Simulation summary

We ran r²SCAN with spin–orbit coupling on n-type carriers in monoclinic Al₂Ca₃P₄ (C2/c, no. 15) and found that its 900 K Seebeck coefficient when doped to 1e+18 carriers per cubic centimeter is -674 μV/K, its 900 K Seebeck coefficient when doped to 1e+19 carriers per cubic centimeter is -476 μV/K, its 900 K Seebeck coefficient when doped to 1e+20 carriers per cubic centimeter is -287 μV/K and its 900 K Seebeck coefficient when doped to 1e+21 carriers per cubic centimeter is -138 μV/K.
We ran r²SCAN+rVV10 on orthorhombic lanthanum yttrium sulfide (LaYS₃) (Pnma, no. 62) and found that its vibrational free energy at 50 K is 33 meV atom⁻¹, its vibrational free energy at 100 K is 29 meV atom⁻¹, its vibrational free energy at 200 K is 10 meV atom⁻¹, its vibrational free energy at 298 K is -19 meV atom⁻¹, its vibrational free energy at 600 K is -151 meV atom⁻¹ and its vibrational free energy at 1000 K is -386 meV atom⁻¹.